Calculated properties

Lu substituting for Y in MgY2Cu2 (space group P4/mbm) (12.5% Lu) was studied in DFT-PBEsol, where its mean density of states in a window of roughly ±0.4 eV centred on E$_F$ equals 0.855 states/eV per atom.

Se-site S in 2H-niobium diselenide (1 out of 16) was studied in rMGGAC (remark: doubtful: the cells may differ in a second way, such as a distortion that only some of them made, so their differences needn't come from the stated change), where its mean density of states in a window of roughly ±0.4 eV centred on E$_F$ equals 0.633 states/eV per atom.

Within hybrid DFT (HSE06), Si-site Fe in Cr3Si-type trimolybdenum silicide (1 out of 8) is found to have a mean density of states in a window of roughly ±0.4 eV centred on E$_F$ of 0.400 states/eV per atom, a spin polarisation near the Fermi level of -5.01 %, a M$_{tot}$ per cell of 3.53 Bohr magnetons and a highest spin moment of any atom of 3.341 Bohr magnetons.

TaPd$_9$Ga$_2$ (space group P4/mmm) was studied in vdW-DF2, where its mean density of states in a window of roughly ±0.4 eV centred on E$_F$ equals 0.450 states/eV per atom.

K$_3$WS$_4$ (space group I$\bar{4}$3m) was studied in HISS, where its mean density of states in a window of roughly ±0.4 eV centred on E$_F$ equals 0.520 states/eV per atom.

Se-site S (site 1 of 2) in Sc$_5$SbSe$_4$ (space group C2/m) (1 out of 12) was studied in hybrid DFT (HSE06), where its mean density of states in a window of roughly ±0.4 eV centred on E$_F$ equals 0.415 states/eV per atom.

rutile-type iridium oxide was studied in rMS-RPBEl, where its mean density of states in a window of roughly ±0.4 eV centred on E$_F$ equals 0.463 states/eV per atom.

Within GFN1-xTB (tight binding), WSi$_4$C$_5$ (space group R3m) (remark: doubtful: the cell's symmetry or starting geometry may have kept it from a lower structure) is found to have a mean density of states in a window of roughly ±0.4 eV centred on E$_F$ of 0.182 states/eV per atom.

Zn-site Ag (site 1 of 2) in La$_4$Zn$_3$Si$_5$ (space group P$\bar{6}$m2) (1 out of 9) was studied in hybrid DFT (HSE06), where its mean density of states in a window of roughly ±0.4 eV centred on E$_F$ equals 0.374 states/eV per atom.

A neutral Sn-site vacancy in ordered Sn$_{0.25}$Ge$_{0.75}$ (space group I$\bar{4}$2d) (simulation box of 32 atoms) was studied in HISS, where its mean density of states in a window of roughly ±0.4 eV centred on E$_F$ equals 0.148 states/eV per atom.

Nb$_2$V$_3$Fe (space group P6$_3$/mmc) was studied in DFT (r2SCAN), where its mean density of states in a window of roughly ±0.4 eV centred on E$_F$ equals 0.943 states/eV per atom.

A neutral Au-on-Pt antisite in Mg$_4$Pt$_2$PdAu (space group R$\bar{3}$m) (simulation box of 32 atoms) was studied in DFT-PBEsol, where its mean density of states in a window of roughly ±0.4 eV centred on E$_F$ equals 0.327 states/eV per atom.